Computed values

1. amorphous 1:2:1 indium-gallium-zinc oxide, H atom (no metal; nearest O at 2.44 and 2.65 Å; H at 0.748 Å) at an O vacancy with two H 2.4 and 2.7 Å away (charge +1; as H2; the missing O was bonded to 1 In, 1 Ga and 1 Zn; the metals nearest to the vacant site are Ga at 2.0 Å, Zn at 2.0 Å, In at 2.9 Å, Ga at 3.1 Å and Ga at 3.2 Å): r²SCAN (remark: not checked against measurements; a learned potential made the glass; this form is never the stable one in HSE06) ¹H isotropic hyperfine coupling constant 42.7 MHz, smallest-magnitude principal value of the ¹H hyperfine tensor 40.1 MHz, ¹H hyperfine coupling tensor principal component (intermediate in magnitude) 41.8 MHz, ¹H hyperfine interaction along the principal axis of strongest coupling 46.3 MHz
2. CO on fluorinated hexagonal-phase La2O3(0001) with F at a surface density of 15.0 nm⁻², coverage 0.83 per nm², intact: HSE06-D3//r2SCAN+rVV10 (remark: not checked against measurements; one of several forms of this termination; the surface is metastable, as it has a lower form) adsorption energy, negative when adsorption is favourable -0.34 eV
3. α-GaN, Ru(Ga) center, charge +2, spin 1/2, about Cs symmetry, nucleus: Ga with 4 N at 1.92 to 2.07 Å, 3.19 Å from the atom with the most spin: HSE06 (remark: the isotropic part lacks core polarization) ⁶⁹Ga principal hyperfine coupling constant (smallest in magnitude) 27.7 MHz, intermediate-magnitude principal value of the ⁶⁹Ga hyperfine tensor 28.0 MHz, ⁶⁹Ga principal hyperfine coupling constant (largest in magnitude) 50.4 MHz
4. silicon-rich hydrogenated amorphous silicon nitride (SiN:H) with 13% H (modelled as Si52N56H16), one He atom, at one cell's bottleneck, in a ring of 9 Si and 5 N atoms, centred 1.33 Å from the nearest atom of the undisturbed glass, closest contact He to H 1.87 Å: rev-vdW-DF2 on r2SCAN+rVV10 geometries (remark: not checked against measurements; the glass is a bond-switching model) permeation barrier (highest point on the lowest-barrier path through the glass, relative to the free gas) 1.01 eV, energy barrier for diffusion along the easiest path through the glass (highest point minus lowest-energy site) 1.04 eV